| Compound | Symmetry | Case | Theory | Remark | Result |
|---|---|---|---|---|---|
| clean GaN(10-10), strained by −3.0% in its plane | - | reaction NH3(g) → NH2* + H* (dissociative adsorption; NH2 goes to the Ga atom and H to the N atom) at two bonded surface atoms (bare Ga and bare N), 1.24 nm² cell | transition-state theory on RPBE//r²SCAN+rVV10 | r2SCAN+rVV10 missed its lab check on barriers | log10 of the surface reaction rate constant in s⁻¹, starting from the adsorbed state, at 700 °C 9.3; log10 of the surface reaction rate constant in s⁻¹, starting from the adsorbed state, at 900 °C 10.0; log10 of the surface reaction rate constant in s⁻¹, starting from the adsorbed state, at 1100 °C 10.5 |
| an interstitial O2 molecule in amorphous Ga2O3 | - | at a site beside a void where it rests at charge 0 as a triplet O2 molecule, with O bonded to no metal, and O bonded to no metal | HSE06 | a learned potential made the glass; not checked against measurements, and a related check on crystals missed; one site in one model | effective U of the defect -1.51 eV |
| tetragonal Al3Ta | I4/mmm | cleavage along the (100) plane, D022 structure, cut between atomic planes 1.92 Å apart, with Ta and Al outermost on both sides | RPBE on rescaled r²SCAN geometries | not checked against measurements | relaxed work of separation W_sep in the 1×1 surface cell (both surfaces combined) 3.66 J/m2; unrelaxed work of separation (both surfaces combined) 3.77 J/m2; critical stress σ_c for rigid cleavage, estimated at the r²SCAN peak-stress opening 27.4 GPa |
| rhombohedral Sb2Te3 | R-3m | point defect O_i | HSE06 | - | nearest-neighbor O-Te distance (charge state 0) 1.94 Å; nearest-neighbor O-Sb distance (charge state -2) 2.13 Å |
| gaseous SnMe3(OCH2CF3)⁺ | - | doublet, cation of: trimethyl(2,2,2-trifluoroethoxo)tin | ωB97X-D3(BJ) | - | Hirshfeld spin pop. per CH3 ligand (max) 0.74; Hirshfeld spin population on the 2,2,2-trifluoroethoxo ligand 0.03 |
| short-circuited VN(001)/PbTiO3(001)/VN(001) heterostructure with PbTiO3 in the tetragonal P4mm phase | - | 17 cation planes thick, ending in PbO, rock-salt VN strained to fit the film, abrupt single-domain model, planes counted from the interface that the polarization points away from | r²SCAN+rVV10 | not checked against measurements; the electrode is strained by up to 5.3% | average cation Bader charge in cation layer 1 1.30 e; average cation Bader charge in cation layer 2 2.25 e; average cation Bader charge in cation layer 3 1.42 e; average cation Bader charge in cation layer 4 2.27 e; average cation Bader charge in cation layer 5 1.42 e; average cation Bader charge in cation layer 6 2.28 e |
| first intermediate in the aqueous oxidation of the Ga-As bond of Ga(OH)2(H2O)-AsH2 (a cluster model of GaAs) by Br2 | - | 3 further explicit waters, etchant at 1 mol/L, multistep oxidation; at this point: with the bond whole and no new group other than water on the metal after the oxidant has split | ωB97M-V/SMD//B3LYP-D4 | - | Wiberg index of the scissile Ga–As bond to the leaving group 0.57; IAO atomic charge at the Ga centre 1.24 e; intrinsic atomic orbital (IAO) charge of the departing arsenic 0.53 e |
| amorphous mixed oxide of indium, gallium and zinc in the atomic proportions 1:3:6 | - | Zn atom (bonded to 4 O; 2.39 Å from the defect) at interstitial H (charge +1; as a hydroxyl; nearest metals Zn at 2.4 Å, Ga at 2.5 Å, Zn at 2.6 Å, Zn at 2.8 Å and Zn at 2.9 Å) | LAK on r²SCAN geometries | such values missed their lab check; a learned potential made the glass | ⁶⁷Zn quadrupolar coupling constant C_Q 30.5 MHz |